Ga2Al5P2As5 [R3m] was studied in PET-MAD-S 1.6 (machine-learned potential), where its shear modulus (Hill average) equals 41.98 GPa, its Young's modulus (Hill average) equals 105.1 GPa, its Poisson's ratio (Hill average) equals 0.251, its Vickers hardness (empirical estimate) equals 6.339 GPa, its longitudinal speed of sound in a polycrystal equals 5.765 km/s and its transverse speed of sound in a polycrystal equals 3.323 km/s.
Zr4S5Se3 [Cm] was studied in SevenNet-0 (machine-learned potential), where its shear modulus (Hill average) equals 16.70 GPa, its Young's modulus (Hill average) equals 42.22 GPa, its Poisson's ratio (Hill average) equals 0.264, its longitudinal speed of sound in a polycrystal equals 3.511 km/s, its transverse speed of sound in a polycrystal equals 1.988 km/s and its elastic Debye temperature equals 225.2 K.
Ge2Zr3O10 [R-3m] (at 2 GPa) was studied in mBJ, where its mean electron effective mass equals 1.55 electron masses.
Within r2SCAN+rVV10, HfTe2 [P-3m1] (at 2 GPa) is found to have a volume of 29.0 Å³ per atom.
Within Stillinger-Weber (force field), Hg2Cd2S3Se [P3m1] is found to have a shear modulus (Hill average) of 29.94 GPa, a Young's modulus (Hill average) of 77.28 GPa, an elastic constant C11 of 103.8 GPa, an elastic constant C12 of 42.08 GPa, an elastic constant C13 of 38.26 GPa and an elastic constant C33 of 108.5 GPa.
Within DFT-PBE, MnFeNi [Cm] (uniaxially strained by -0.75% along [010]) is found to have a net magnetic moment of 0.00 μB per atom.
Within HSE06@PBE, GaAlInP3 [P3m1] is found to have a calculated smallest direct gap of 1.894 eV.
Within DFT-PBEsol, CsInO2 [P63/mmc] (at 4 GPa) (remark: without LO-TO splitting) is found to have a highest zone-center phonon frequency of 485 cm⁻¹.